Calculated properties

When InScAl$_{2}$O$_{6}$ (P2$_{1}$/c) is calculated with PBE, the cell volume per atom is 11.3 A^3/atom.